DFT results

Formula  Space group  Method  Remark  Stiffness matrix element C44 [GPa]  Hill-averaged Poisson ratio  Isotropic aggregate VP [km/s]  Speed of sound (shear waves, polycrystal) [km/s]  Debye temperature from elastic constants [K]
tetragonal InPd₅Sb  P4/mmm, #123  PET-OMAD-S (machine-learned potential)  -  72.01  0.346  4.503  2.183  284.4
tetragonal Pd₂Ni₂Fe₇Re₃  P4mm, #99  SevenNet-0 (machine-learned potential)  doubtful: it relaxed to a cell whose proportions differ from the given one's by over 8%  81.67  0.389  4.776  2.036  292.2